First-principles data

1. dissociative electron attachment to gas-phase BCl(NH3) yielding Cl⁻ and B(NH3): PBE0-D3(BJ)//ωB97X-D3(BJ) (remark: not checked against measurements) thermochemical threshold energy at 0 K 1.36 eV
2. gas-phase ion-pair formation e⁻ + BH2(NMe2) → BH(NMe2)⁺ + H⁻ + e⁻: r2SCAN-D4//ωB97X-D3(BJ) (remark: not checked against measurements) thermochemical threshold energy at 0 K 10.18 eV
3. the gas-phase dissociative electron attachment e⁻ + TeH(iPr) → Te(iPr) + H⁻: B2GP-PLYP-D3(BJ)//ωB97X-D3(BJ) (remark: not checked against measurements; a structure keeps a stray imaginary mode) thermochemical threshold energy at 0 K 2.11 eV
4. gas-phase dissociative ionization e⁻ + GeH2(NMe2)2 → GeH2(NMe2)⁺ + NMe2 + 2 e⁻: B2GP-PLYP-D3(BJ)//ωB97X-D3(BJ) (remark: not checked against measurements) thermochemical threshold energy at 0 K 9.39 eV
5. Cl⁻ formation from gaseous CCl2I by electron-induced ion-pair dissociation, leaving CClI⁺: ωB97M-V//ωB97X-D3(BJ) (remark: not checked against measurements) thermochemical threshold energy at 0 K 8.04 eV
6. dissociative attachment of a free electron to GaHFCl (gas phase, products GaFCl⁻ and H): B2GP-PLYP-D3(BJ)//ωB97X-D3(BJ) (remark: not checked against measurements) thermochemical threshold energy at 0 K 0.31 eV
7. the gas-phase dissociative ionization e⁻ + GaMe2(OiPr) → GaMe2⁺ + OiPr + 2 e⁻: CCSD(T)//ωB97X-D3(BJ) (remark: not checked against measurements) thermochemical threshold energy at 0 K 10.27 eV
8. gas-phase ion-pair formation e⁻ + Co(MeCp)(CO) → Co(CO)⁺ + MeCp⁻ + e⁻: PBE0-D3(BJ)//ωB97X-D3(BJ) (remark: not checked against measurements) thermochemical threshold energy at 0 K 9.01 eV
9. gas-phase dissociative ionization e⁻ + IrMe(CO)2 → Ir(CO)2 + CH3⁺ + 2 e⁻: ωB97M-V//ωB97X-D3(BJ) (remark: not checked against measurements) thermochemical threshold energy at 0 K 11.98 eV
10. the gas-phase ion-pair formation e⁻ + AlCl2(SMe) → AlCl2⁺ + SMe⁻ + e⁻: B2GP-PLYP-D3(BJ)//ωB97X-D3(BJ) (remark: not checked against measurements) thermochemical threshold energy at 0 K 9.83 eV
11. the gas-phase dissociative ionization e⁻ + ReO3F → ReO2F⁺ + O + 2 e⁻: ωB97M-V//ωB97X-D3(BJ) (remark: not checked against measurements) thermochemical threshold energy at 0 K 15.95 eV
12. gas-phase dissociative electron attachment e⁻ + ZnEt(OEt) → ZnEt + OEt⁻: ωB97M-V//ωB97X-D3(BJ) (remark: not checked against measurements) thermochemical threshold energy at 0 K 2.08 eV
13. gas-phase dissociative electron attachment e⁻ + BMe(NH2) → BMe + NH2⁻: CCSD(T)//ωB97X-D3(BJ) (remark: not checked against measurements) thermochemical threshold energy at 0 K 3.71 eV
14. gas-phase dissociative ionization e⁻ + V(OiPr) → V + OiPr⁺ (rearranged) + 2 e⁻: CCSD(T)//ωB97X-D3(BJ) (remark: not checked against measurements; a ground state's spin is unsure) thermochemical threshold energy at 0 K 9.66 eV
15. gas-phase dissociative electron attachment e⁻ + CH2NHMe → CH3NHCH + H⁻, parent molecule: methylaminomethyl radical: PBE0-D3(BJ)//ωB97X-D3(BJ) (remark: not checked against measurements) thermochemical threshold energy at 0 K 2.55 eV
16. gas-phase EI fragmentation SiCl3(NSi2H6) + e⁻ → [SiCl2(NSi2H6)]⁺ + Cl + 2e⁻: r2SCAN-D4//ωB97X-D3(BJ) (remark: not checked against measurements) thermochemical threshold energy at 0 K 11.65 eV